DFT results

1. Ca2AuP (space group Cm): AFQMC atomisation energy per atom 3.596 eV/atom
2. SrTe2 (space group C2/c): AFQMC atomisation energy per atom 3.407 eV/atom
3. Li9SbAs2 (space group Immm): AFQMC atomisation energy per atom 2.740 eV/atom
4. NaLiZnTe2 (space group P3m1): AFQMC atomisation energy per atom 2.651 eV/atom
5. GaSF (space group P3m1): AFQMC atomisation energy per atom 3.906 eV/atom
6. BeMgC (space group F-43m): AFQMC atomisation energy per atom 4.056 eV/atom
7. BTeS (space group P-1): AFQMC atomisation energy per atom 3.912 eV/atom
8. AlSb (space group F-43m): AFQMC atomisation energy per atom 3.483 eV/atom [measured: cohesive energy = 165 kcal/mol (zincblende)]
9. HgBaKSb (space group F-43m): AFQMC atomisation energy per atom 2.276 eV/atom
10. InAl2NP2 (space group Imm2): AFQMC atomisation energy per atom 4.294 eV/atom
11. AsSeCl (space group P3m1): AFQMC atomisation energy per atom 2.684 eV/atom
12. cubic CdS (space group F-43m): AFQMC atomisation energy per atom 2.863 eV/atom [measured: CdS (P63mc): cohesive energy = 128 kcal/mol]